r²SCAN ΔSCF on r²SCAN+rVV10 geometries run on bare NiSi(010), in the setting Pnma, whose b is the shortest axis, O atom (in C3H5O; bonded to C, and to Si of the surface; accepting an H bond from O) of reacted EtCOOH (split into C3H5O (on Ni and Si) and OH (on Si)), coverage 0.89 per nm² (remark: its lab check passed, but had no case like this; the thin slab distorts; the surface is metastable, as it has a lower form; other products may be lower) finished: binding energy E_b of the oxygen 1s level with respect to the Fermi energy after calibration to one experimental line = 531.39 eV